DFT results

DFT (PBEsol) predicts that CoNiGeSi (P21) has a density of states within about 0.2 eV of the Fermi level of 0.470 states/eV per atom.

DFT (r2SCAN) gives the (110) surface of TaNb3 (Fm-3m) (11.7 Å film) a density of states within about 0.2 eV of the Fermi level of 1.383 states/eV per atom.